Calculated properties

Task: estimate the PET-MAD-S 1.6 (machine-learned potential) result for HfSi3C2Ge2 (space group P3m1).
Answer: softest optical mode frequency at q = 0 (negative if unstable) 38.71 cm⁻¹

Task: estimate the PET-OMAD-S (machine-learned potential) result for orthorhombic CaZrPd₂Pb (space group No. 65).
Answer: softest optical mode frequency at q = 0 (negative if unstable) 47.22 cm⁻¹